DFT results

carbon (Fd-3m), argon at an interstitial site, neutral / GGA-PBEsol (remark: from a small supercell, whose images affect the defect strongly) / on-site force constant of Ar along the softest direction: 17.9 eV/Å² / intermediate principal value of the onsite force-constant tensor Φ_ii of the argon atom: 57.8 eV/Å² / on-site spring constant k_max of argon in the direction of greatest stiffness: 79.7 eV/Å²